DFT-LDA gives Zr-substituted perovskite CaTiO3 (5 Zr on Ti sites per 8 formula units) (single SQS, relaxed to zero stress) (remark: not checked against measurements) an E − 0.375 E(perovskite CaTiO3) − 0.625 E(perovskite CaZrO3) of 73.1 meV per formula unit.